monoclinic Zr$_{3}$Cr$_{2}$N$_{5}$ [No. 12], neutral missing Cr atom, 30-atom simulation cell by HSE06 → density of states N(E) averaged over approximately E$_{F}$ ± 0.4 eV 0.186 states/eV per atom, spin polarization P close to the Fermi level -14.21 %, net μ$_{spin}$ per cell 11.28 μ_B, largest on-site spin moment 2.562 μ_B